DFT results

At the HSE06@PBE level, Ga₄CdMgO₈ (F4̄3m, cubic) ((001)-plane biaxial strain: -1%) shows a calculated energy band gap of 3.65 eV.